DFT results

When Hf₃Ni₂Zn₃ in #189 is calculated with r2SCAN meta-GGA, the ε″ (interband, 0.5 eV) is 54, the ε″ (interband, 0.75 eV) is 30, the ε″ (interband, 1 eV) is 31, the ε″ (interband, 1.25 eV) is 24, the ε″ (interband, 1.5 eV) is 27 and the ε″ (interband, 2 eV) is 21.
We ran r2SCAN meta-GGA on VMnFe₂ in #216 and found that its ε″ (interband, 3 eV) is 19 and its ε″ (interband, 5 eV) is 7.8.
When Ba3Sn2Bi2 in C2/m is calculated with r2SCAN+rVV10, the ε″ (interband, 3 eV) is 11 and the ε″ (interband, 5 eV) is 6.0.
We ran r2SCAN meta-GGA on TaNiIrPt in #119 and found that its ε″ (interband, 0.5 eV) is 57, its ε″ (interband, 0.75 eV) is 38, its ε″ (interband, 1 eV) is 32, its ε″ (interband, 1.25 eV) is 23, its ε″ (interband, 1.5 eV) is 22 and its ε″ (interband, 2 eV) is 19.